Simulation summary

At the r2SCAN+rVV10 level, MgRhF6 [C2/m] shows a Bader partial charge averaged over Mg sites of 1.80 e, a Bader partial charge averaged over Rh sites of 2.05 e and a Bader partial charge averaged over F sites of -0.64 e.
According to r2SCAN+rVV10, CsGd2CuS4 [Cmcm] has a Bader partial charge averaged over Cs sites of 0.78 e, a Bader partial charge averaged over Gd sites of 1.91 e, a Bader partial charge averaged over Cu sites of 0.46 e and a Bader partial charge averaged over S sites of -1.27 e.
At the r2SCAN+rVV10 level, CH2N6O2 [P-1, triclinic] shows a Bader partial charge averaged over C sites of 1.72 e, a Bader partial charge averaged over H sites of 0.52 e, a Bader partial charge averaged over O sites of -0.53 e and a Bader partial charge averaged over N sites of -0.28 e.
At the r2SCAN meta-GGA level, Ag4SF4 [C2/m, monoclinic] shows a Bader partial charge averaged over Ag sites of 0.84 e, a Bader partial charge averaged over S sites of -0.44 e and a Bader partial charge averaged over F sites of -0.73 e.
At the r2SCAN+U level, monoclinic potassium trifluorochromate(II) shows a Bader partial charge averaged over K sites of 0.90 e, a Bader partial charge averaged over Cr sites of 1.59 e and a Bader partial charge averaged over F sites of -0.83 e.
At the r2SCAN meta-GGA level, trigonal dititanium carbide [R-3m, rhombohedral] shows a Bader partial charge averaged over Ti sites of 1.11 e and a Bader partial charge averaged over C sites of -2.23 e.
According to r2SCAN+U+rVV10, Cs3V2Cl9 [P63/mmc] has a Bader partial charge averaged over Cs sites of 0.88 e, a Bader partial charge averaged over V sites of 1.76 e and a Bader partial charge averaged over Cl sites of -0.68 e.
At the r2SCAN meta-GGA level, Ca2Zn4Al3 [Cmce, orthorhombic] shows a Bader partial charge averaged over Ca sites of 1.32 e, a Bader partial charge averaged over Zn sites of -0.90 e and a Bader partial charge averaged over Al sites of 0.32 e.
According to r2SCAN+rVV10, Tl3Br7Cl [Cm, monoclinic] has a Bader partial charge averaged over Tl sites of 1.08 e, a Bader partial charge averaged over Br sites of -0.38 e and a Bader partial charge averaged over Cl sites of -0.54 e.
At the r2SCAN+rVV10 level, C15H10BrClO2S [P-1] shows a Bader partial charge averaged over C sites of 0.04 e, a Bader partial charge averaged over H sites of 0.08 e, a Bader partial charge averaged over O sites of -1.24 e, a Bader partial charge averaged over S sites of 1.41 e, a Bader partial charge averaged over Br sites of -0.07 e and a Bader partial charge averaged over Cl sites of -0.25 e.
At the r2SCAN meta-GGA level, Gd2YPt2CuIn3 [Amm2, orthorhombic] shows a Bader partial charge averaged over Gd sites of 1.56 e, a Bader partial charge averaged over Y sites of 1.72 e, a Bader partial charge averaged over Pt sites of -1.79 e, a Bader partial charge averaged over Cu sites of -0.73 e and a Bader partial charge averaged over In sites of -0.18 e.
According to r2SCAN meta-GGA, mercury tetraborate [Pmn21, orthorhombic] has a Bader partial charge averaged over Hg sites of 1.25 e, a Bader partial charge averaged over B sites of 2.44 e and a Bader partial charge averaged over O sites of -1.57 e.